Calculated properties

H-covered InN(0001), reaction Ga(C2H5)3(g) + H* → Ga(C2H5)2* + C2H6(g) (exchange with a surface group; the molecule's C atom bonds to the surface group's H atom, and the rest of the molecule stays on the surface) at a surface In atom, H on three top atoms in four, 1.30 nm² cell
functional: HSE06-D3(BJ)//r2SCAN+rVV10
remark: not checked against measurements
adsorption energy before reaction, E(adsorbed) − E(separated): -1.44 eV
E(separated products) − E(separated reactants): -1.99 eV
reaction energy ΔE, separated reactants → adsorbed products (before desorption): -2.22 eV
desorption energy of the volatile product: 0.23 eV